Computed values

| formula | symmetry | case | theory | remark | result | measured |
|---|---|---|---|---|---|---|
| Mg2CoH5 | P4/nmm | - | DFT-HSE06 | - | calculated energy band gap 1.32 eV | band gap 2.0 eV (empty Mg p-states to valence band edge, X-ray absorption and emission) |
| CaGd2Te4 | C2/m | temperature: 300 | r²SCAN+rVV10 | without scattering by spins | r2SCAN-BTE phonon thermal conductivity at 300 K, maximised over all directions 4.11 W/mK; directionally averaged lattice thermal conductivity κl at 300 K for a monoisotopic composition (Peierls–Boltzmann equation, r2SCAN) 2.96 W/mK; r2SCAN phonon thermal conductivity in the a direction at 300 K from Boltzmann transport theory 2.55 W/mK; lattice contribution to the thermal conductivity along b at 300 K (Boltzmann transport, r2SCAN meta-GGA) 4.11 W/mK; lattice thermal conductivity along [001] at 300 K obtained by solving the BTE with r2SCAN force constants 2.30 W/mK | - |
| pseudobrookite-type Sc2TiO5 | - | - | r²SCAN+U+rVV10 | - | calculated density 3.64 g cm⁻³; ΔE vs. competing phases 14 meV per atom | - |
| (10-10) Hf6In2N surface | P-3m1 | - | DFT-r2SCAN | - | workfunction 4.11 eV | - |
| NiRhTeO6 | P42nm | element: Rh | PBEsol+U+V (U and V by linear response) | - | PBEsol+U+V band gap 1.51 eV | - |
| NiCr2Te4 | Fd-3m | - | DFT-r2SCAN | - | formation energy per atom -0.35 eV/atom | - |
| wurtzite-derived MgGeN2 | - | - | r²SCAN+rVV10 | - | net magnetic moment μ 0.00 μB per atom | - |
| Pd5ZnP | P4/mmm | - | DFT-r2SCAN | - | formation energy per atom -0.51 eV/atom | - |